First-principles data

WC gives InBi in P4/nmm, tetragonal (+4.5% biaxial strain in the (100) plane) (remark: doubtful) a density of states within about 0.2 eV of the Fermi energy of 0.316 states/eV per atom and an average Fermi velocity of 6.224 10⁵ m/s. vdW-DF-cx gives SrAu$_{5}$Zn in I-4m2, tetragonal (remark: doubtful: the k-mesh, or the interpolation on it, may be too coarse) a density of states within about 0.2 eV of the Fermi energy of 0.369 states/eV per atom.